Computed values

## GeSiN2O (P21), (100) facet, 9.7 Å film
DFT (PBE) results
ionization potential: 6.73 eV

## Sc4SeTe5 (Cm), ultrathin sheet, 1 layer
rVV10 results
ionization potential: 5.36 eV

## MgSiO3 (C2/m), (100) facet, 12.3 Å film
vdW-DF results
ionization potential: 7.84 eV

## brookite (TiO2), (010) facet, 13.8 Å film
DFT (PBEsol) results
ionization potential: 7.79 eV
observed: TiO2 (phase not stated): ionisation energy = 7.3 eV